Calculated properties

## P on Si's site with added H near the interface of Si3N4 on Si(001), 9.3 Å into the Si from interface 1
r2SCAN results
remark: one site in one model; the passivant doesn't stay bonded at the defect; its depth differs with its charge; not checked against measurements
binding energy E_b with respect to a free H atom (E_F at Si mid-gap, E_b > 0 if bound): 1.18 eV
binding energy E_b with respect to a free H atom (E_F at the Si CBM, E_b > 0 if bound): 1.56 eV

## C dangling bond with three Si neighbors and an added H atom near the polar 4H-SiC/SiO2 interface in model 4, at a depth of 0.9 Å in 4H-SiC, measured from interface 2 between its C face (000-1) and SiO2
HSE06 results
remark: one site in one model; a lower structure may be missing; this method missed its lab check
H binding energy at fixed charge state q = 0 (free-atom reference, positive = bound): 4.45 eV
E_bind relative to an isolated H atom (Fermi energy at the 4H-SiC VBM, positive for exothermic binding): 4.45 eV
energy released on binding a free H atom with the Fermi level in the middle of the 4H-SiC band gap: 4.43 eV
BE w.r.t. free H atom (positive = bound, E_F at 4H-SiC CB edge): 2.86 eV

## O vacancy–H complex near the amorphous Al2O3/bixbyite In2O3(001) interface, in the amorphous Al2O3, 0.0 Å away from interface 2
r2SCAN results
remark: one site in one model; includes a wider rearrangement of the stack; a lower structure may be missing; the passivant doesn't stay bonded at the defect; not checked against measurements
H binding energy E_b (vs. free atom, E_F at the bixbyite In2O3 VBM, positive = bound): 4.58 eV
binding energy relative to an isolated H atom with the Fermi level at midgap of bixbyite In2O3 (positive = bound): 3.75 eV

## N dangling bond (backed by two Si) with added H near the interface of SiO2 on Si3N4 (model 2), in the amorphous Si3N4, 1.6 Å away from interface 2
r2SCAN results
remark: one site in one model; a lower structure may be missing; not checked against measurements
H binding energy at fixed charge state q = 0 (free-atom reference, positive = bound): 4.83 eV
E_b(H) at E_F = E_V of a-Si3N4 (vs. free H atom, E_b > 0 means bound): 4.83 eV
E_b(H) at E_F = midgap of a-Si3N4 (vs. free H atom, E_b > 0 means bound): 3.57 eV
dissociation energy for release of a free H atom, E_F = E_CBM of a-Si3N4: 1.80 eV

## C on O's site with added H near the interface of amorphous SiO2 on amorphous InGaZnO4, 4.0 Å into the amorphous InGaZnO4 from interface 1
HSE06 results
remark: one site in one model; includes a wider rearrangement of the stack; an unsure charge correction; the passivant doesn't stay bonded at the defect; its depth differs with its charge; not checked against measurements
H binding energy at fixed charge state q = +6 (free-atom reference, positive = bound): 1.31 eV
H binding energy at fixed charge state q = +5 (free-atom reference, positive = bound): 5.25 eV
dissociation energy for release of a free H atom, E_F = E_CBM of a-InGaZnO4: 3.10 eV

## N replacing O, plus added H, near the interface of an amorphous HfO2 layer on amorphous In2O3, in the amorphous In2O3, 5.5 Å away from interface 1
r2SCAN results
remark: one site in one model; includes a wider rearrangement of the stack; an unsure charge correction; the passivant doesn't stay bonded at the defect; not checked against measurements
H binding energy at fixed charge state q = +4 (free-atom reference, positive = bound): 2.87 eV
E_b(H) at E_F = E_V of a-In2O3 (vs. free H atom, E_b > 0 means bound): 5.25 eV
E_b(H) at E_F = midgap of a-In2O3 (vs. free H atom, E_b > 0 means bound): 4.68 eV
dissociation energy for release of a free H atom, E_F = E_CBM of a-In2O3: 4.12 eV

## an N vacancy with added H near the interface of SiO2 on GaN(1-100), 0.5 Å into the GaN from interface 1
HISS results
remark: one site in one model; includes a wider rearrangement of the stack; not checked against measurements
H binding energy at fixed charge state q = -2 (free-atom reference, positive = bound): 2.85 eV
binding energy relative to an isolated H atom with the Fermi level at the conduction band minimum of GaN (positive = bound): 2.26 eV

## an O vacancy with added H near the interface of amorphous HfO2 on amorphous SiO2, 2.0 Å into the amorphous HfO2 from interface 1
HISS results
remark: one site in one model; the defect moves or rebonds away from this site; a lower structure may be missing; not checked against measurements
E_b(H) at E_F = midgap of a-HfO2 (vs. free H atom, E_b > 0 means bound): 2.10 eV

## N vacancy with added H near the interface of Si3N4 on the polar faces of Al0.25Ga0.75N, 1.4 Å into amorphous Si3N4 from interface 2 (N face, (000-1), of Al0.25Ga0.75N)
r2SCAN results
remark: one site in one model; not checked against measurements
H binding energy at fixed charge state q = +1 (free-atom reference, positive = bound): 0.97 eV
H binding energy at fixed charge state q = 0 (free-atom reference, positive = bound): 3.64 eV
binding energy relative to an isolated H atom with the Fermi level at the conduction band minimum of Al0.25Ga0.75N (positive = bound): 2.59 eV

## C on As's site with added H near the interface of Al2O3 on As-terminated In0.5Ga0.5As(001), 3.8 Å inside the In0.5Ga0.5As from interface 1, where its top As-terminated (001) surface meets Al2O3
r2SCAN results
remark: one site in one model; not checked against measurements
H binding energy at fixed charge state q = -1 (free-atom reference, positive = bound): 2.31 eV
energy gain upon attaching an isolated hydrogen atom with the electron chemical potential at the VBM of In0.5Ga0.5As: 3.18 eV
energy gain on capture of a neutral H atom from vacuum (Fermi level at the centre of the In0.5Ga0.5As gap, positive if exothermic): 3.08 eV
binding energy relative to an isolated H atom with the Fermi level at the conduction band minimum of In0.5Ga0.5As (positive = bound): 2.99 eV

## N replacing O, plus added H, near the interface of an amorphous Al2O3 layer on amorphous InGa3Zn2O8, in the amorphous InGa3Zn2O8, 2.5 Å away from interface 1
HSE06 results
remark: one site in one model; includes a wider rearrangement of the stack; the passivant doesn't stay bonded at the defect; not checked against measurements
H binding energy at fixed charge state q = +1 (free-atom reference, positive = bound): 3.50 eV

## O vacancy with added H near the interface of amorphous Al2O3 on β-Ga2O3(-201), 6.0 Å inside β-phase Ga2O3 from interface #1
HSE06 results
remark: one site in one model; the passivant doesn't stay bonded at the defect; not checked against measurements
H binding energy at fixed charge state q = +2 (free-atom reference, positive = bound): 1.29 eV